First-principles data

## rubidium gallium neptunium chloride (Rb2GaNpCl6) [P-1]
r²SCAN+rVV10 results
cell volume per atom: 32.3 Å³ per atom

## CuCNH2S2 [P2_12_12_1]
DFT-r2SCAN results
hydrogen 1s occupation number per atom: 0.5
DOS-weighted average of E − E_VBM over occupied H 1s states: -9.38 eV
sulfur 3p occupation number per atom: 4.4
DOS-weighted average of E − E_VBM over occupied S 3p states: -3.69 eV

## KLiIBr [P3m1]
DFT-HSE06 results
computed band gap: 5.40 eV

## Na3Hg2IrO6 [C2/m]
DFT-HSE06 results
computed Eg (direct): 0.82 eV